1. tetragonal PdGe (palladium monogermanide) (space group P4/nmm, tetragonal): PBEsol shear modulus 39 GPa, modulus of elasticity in tension 108 GPa
2. hexagonal C2TlZr4 (space group P63/mmc, hexagonal): r2SCAN shear modulus 78 GPa, modulus of elasticity in tension 194 GPa
3. hexagonal Au5Ba3Mg (space group P-62m, hexagonal): r2SCAN shear modulus 17 GPa, modulus of elasticity in tension 44 GPa
4. orthorhombic BrI4NaSn2 (space group Cmcm, orthorhombic): r2SCAN shear modulus 5 GPa, modulus of elasticity in tension 14 GPa
5. K12Hg2BiTe5 (space group R-3m): r2SCAN+rVV10 shear modulus 8 GPa, modulus of elasticity in tension 20 GPa
6. triclinic Ge16MnMoO48Si6 (space group P1, triclinic): r2SCAN shear modulus 25 GPa, modulus of elasticity in tension 61 GPa
7. gamma-copper monoiodide: r2SCAN+rVV10 shear modulus 15 GPa, modulus of elasticity in tension 42 GPa
8. monoclinic Ge9Mg7O24 (space group P2, monoclinic): r2SCAN shear modulus 66 GPa, modulus of elasticity in tension 167 GPa